Formula & Space group & Functional & Result \\
\hline
Rh$_3$BSb(10$\bar{1}$2) slab & No. 194 & r2SCAN & work function Φ 4.57 eV \\
Mg$_2$Ni$_2$Ta$_2$O$_9$ & No. 165 & r2SCAN+U+rVV10 & V/N 10.6 Å3/atom \\